* H-terminated Si(111) (one H per surface Si atom), cell's unreacted Si-H bonds (4, held in place) around the step Si-H* + SiMe3(NMe2) → Si-SiMe3* + HNMe2, 1.2 nm² cell: PBEsol Born charges (remark: not checked against measurements; the product may have lower forms; rough, from few k-points) total integrated IR intensity of their stretching bands after the step (out-of-plane polarization) 40 km/mol
* copper dialuminide (CuAl2) (I4/mcm, #140), In on the Al site: RPBE (remark: not checked against measurements) relative formation energy of In (most stable site = 0) under extreme Cu-rich conditions, at which a native defect forms at no energy cost 0.00 eV, relative formation energy of In (most stable site = 0) under extreme Al-rich conditions, at which a native defect forms at no energy cost 0.00 eV, defect formation energy relative to the lowest-energy In site, with chemical potentials halfway between their extremes 0.00 eV
* bare CoSi2(111) slab whose topmost trilayer is Si–Co–Si, C atom (in C4H10Ga; bonded to 3 H and C; one of 2 alike) of reacted GaEt3 (split into C4H10Ga (on Co and Si) and C2H5 (on Si)), coverage 0.91 per nm²: RPBE ΔSCF on r2SCAN+rVV10 geometries (remark: its lab check passed, but had no case like this; other products may be lower) EB(C 1s) (EF = 0, calibrated to one experimental line) 284.07 eV
* polar Pca21 ZrO2 containing 6.25 La atoms per 100 cation sites and 1.56 compensating vacancies per 100 O sites (dopants successively filling adjacent cation sheets normal to [001]), stress-free, Zr30La2O63 cell, lowest unconstrained path found for polarization reversal in 32 formula units: HSE06 on r2SCAN+rVV10 geometries (remark: not checked against measurements) ΔEsw (switching barrier) 12.5 meV per formula unit
* O vacancy near the interface of La-doped HfO2/SiO2 on Si(001), 0.2 Å into the amorphous HfO2 from interface 2, the first interface of SiO2 with HfO2, total charge 0, reaction: the O vacancy + H2 → 2 H on its cations: HISS (remark: one path at one site in one model; the bonds that change differ from those named; not checked against measurements) energy of the initial state with respect to the neutral site plus free H2 0.63 eV, energy of the transition state with respect to the neutral site plus free H2 0.96 eV, energy of the reaction-path end point relative to the neutral site and H2 at infinite separation 0.19 eV
* amorphous SiO2 with 4.1 OH per nm², band of the symmetric C-H stretch of CH3 bonded to N (2 modes per cell) at the reacting site after the step O-H* + O-Hf(NEtMe)3* → (O)2Hf(NEtMe)2* + HNEtMe (earlier: Hf(NEtMe)4 binds at O-H and loses NEtMe as HNEtMe), 1.5 nm² cell: rev-vdW-DF2 (remark: such values missed their lab check in r2SCAN+rVV10; one small patch, and a learned potential made the glass; the product may have lower forms) intensity-weighted band centre (harmonic) 2884 cm^-1
* gas-phase reaction BiMe2(NEtMe) → BiMe2 + NEtMe: a collision-limit estimate on CCSD(T)//PBE0-D3(BJ) (remark: not checked against measurements) upper limit of log10 k∞ (k∞ in s⁻¹) at 200 °C -0.7, upper limit of log10 k∞ (k∞ in s⁻¹) at 300 °C 2.8, upper limit of log10 k∞ (k∞ in s⁻¹) at 400 °C 5.3
* NiI2 adsorbed on Ni-terminated δ-Ni2Si(100) (axes b < a < c): detailed balance with unit sticking on optB88-vdW//rev-vdW-DF2 (remark: the same calculation in rev-vdW-DF2 missed its lab check on binding energies; some starts fell apart, so it may be short-lived) lg(k_des/s⁻¹) at T = 200 °C -29.8, lg(k_des/s⁻¹) at T = 300 °C -21.6, lg(k_des/s⁻¹) at T = 400 °C -15.8
* elemental ruthenium (Ru) (P63/mmc, #194), pair of C atoms occupying interstitial sites, 96-site supercell, 2.45 Å apart, sharing 3 host neighbours, each C beside 6 Ru: RPBE on rescaled r2SCAN geometries (remark: not checked against measurements; may not be converged with the cell's size) binding energy (positive for attraction) -0.461 eV
* amorphous indium gallium zinc oxide with an atomic ratio of In:Ga:Zn = 2:3:1, O atom (bonded to 2 In, 1 Ga and 1 Zn; 3.17 Å from the defect) at interstitial H (charge +1; as a hydroxyl; nearest metals Ga at 2.6 Å, Zn at 2.6 Å, Ga at 2.6 Å, Ga at 2.9 Å and Ga at 3.3 Å): DFT-r2SCAN (remark: not checked against measurements; a learned potential made the glass; without the cell's charged background, about 0.2 eV higher per unit of positive charge; with the core hole its sign may differ) initial-state ΔBE(O 1s) vs. the O mean in the defect-free film -0.27 eV, initial-state chemical shift of the O 1s XPS binding energy from the same atom's defect-free value -0.05 eV
* a bilayer of α-In2Se3-type Ga2Se3 (fourfold side up) on α-In2Se3-type Ga2Se3 (fourfold side down) in AbBcA AcBbA stacking, sites lettered from the bottom, anions in capitals: r2SCAN+rVV10 (remark: not checked against measurements) stacking energy with respect to AbBcA BaCcB 79.56 meV per unit cell, van der Waals gap (distance between facing atomic planes) 3.921 Å
* surface decomposition of SiIN(CH3)2* to SiN(CH3)2* + I* on the Si termination of TiSi2(111) in the C54 phase: rev-vdW-DF2 (remark: this method missed its lab check) Ea from the adsorbed reactant 0.43 eV